First-principles data

Calculations on a two-dimensional (2D) nanosheet of Ti2ZrMoSe8 (C2/m) (1L) with r²SCAN yield a magnetic moment of 0.18 μB per atom. Calculations on the (100) surface of Ni2MnGa (I4/mmm) (5.6 Å film) with GGA-PBEsol yield a magnetic moment of 1.08 μB per atom. With vdW-DF-cx, we obtain for a (100) film of IrNi4 (about 8 Å thick ({310} on the underlying cubic axes), with Cu for the outermost Ni) a magnetic moment of 0.44 μB per atom. With GGA-PBEsol, we obtain for CoCu8 (0 0 1) (I4/mmm) (3.6 Å thick film) a magnetic moment of 0.19 μB per atom. With DFT-LDA, we obtain for VMoCu10 (C2/m) a magnetic moment of 0.15 μB per atom. Calculations on Eu2H3Br (11-20) (P-3m1) (4.0 Å thick film) with PBEsol+SOC yield a magnetic moment of 2.32 μB per atom. With GGA-PBEsol, we obtain for Gd2B3C2 (Cmmm) a magnetic moment of 2.02 μB per atom. With BLYP, we obtain for LaYCu4O8 (I-4) (remark: doubtful: the run may have ended in a false, metastable or unconverged electronic or spin state) a magnetic moment of 0.00 μB per atom. With HSE, we obtain for a thin (001)-oriented layer of Pd6NiAl2 (film thickness ca. 12 Å, Miller indices {110} in the underlying tetragonal lattice, Mg substitution at the outermost Al positions) a magnetic moment of 0.20 μB per atom. With GGA-PBEsol, we obtain for Cs2NaMnH6 (11-20) (P-3m1) (12.4 Å thick film) a magnetic moment of 0.20 μB per atom. Calculations on IrRhCoNi (11-20) (R3m) (7.9 Å thick film) with HISS yield a magnetic moment of 1.28 μB per atom. With HSE12s, we obtain for CoNi2Cu (1 1 0) (P4/mmm) (3.5 Å thick film) (remark: doubtful: the cells may be in different spin or electronic states, so their differences needn't come from the stated change) a magnetic moment of 1.04 μB per atom. Calculations on Fe3B (Pnma) with r²SCAN yield a magnetic moment of 1.80 μB per atom. Calculations on La3Fe2B2N3 (I4/mmm) with OFR2 yield a magnetic moment of 0.28 μB per atom. Calculations on a (11-20) film of GdCuO2 (about 7 Å thick (on the ordered crystal's own axes), with Ga for the outermost Gd) with GGA-PBEsol yield a magnetic moment of 0.88 μB per atom. With GGA-PBEsol, we obtain for BaCoO3 (1 0 0) (Cmcm) (11.4 Å thick film) a magnetic moment of 0.30 μB per atom. With SOGGA, we obtain for a thin (10-10)-oriented layer of FePt2 (approx. thickness 13 Å, Ru instead of the outermost Fe) a magnetic moment of 0.80 μB per atom. With DFT-LDA, we obtain for Ru2CoNi (11-20) (P-6m2) (7.8 Å thick film) a magnetic moment of 0.40 μB per atom. With vdW-DF-cx+U+SOC, we obtain for a two-dimensional (2D) nanosheet of CdI2-type CoBr2 (4-layer) a magnetic moment of 1.00 μB per atom. With HSE, we obtain for a thin (100)-oriented layer of TiPd2Sn (film thickness ca. 8 Å, Miller indices {110} in the underlying tetragonal lattice, Rh substitution at the outermost Pd positions) a magnetic moment of 0.18 μB per atom. Calculations on VPd5Cu4 (1 1 0) (P4/mmm) (8.5 Å thick film) with EV93 yield a magnetic moment of 0.19 μB per atom. With GGA-PBEsol, we obtain for Sc4Mn4Si3Ge (Pm) a magnetic moment of 0.45 μB per atom. Calculations on Mn2CuAs2O8 (0 0 1) (P-1) (18.5 Å thick film) with HSE yield a magnetic moment of 0.85 μB per atom. With optPBE-vdW, we obtain for SrFe2ZrO6 (1 1 0) (Pmn2_1) (8.8 Å thick film) (remark: not the ground state) a magnetic moment of 0.80 μB per atom.